Formula; Symmetry; System; Functional; Calculated VBM–CBM gap [eV]
WTaAl2; Cmmm; -; PBEsol; 0.0
ordered In0.4Ga0.6As0.4Sb0.6; R3m; ε_biax = +1% in the (10-10) plane, all other strains zero; optB88-vdW; 0.0
PtSe2I6; P-1; -; rVV10; 0.3
ReRh3; P63/mmc; -; optB88-vdW; 0.0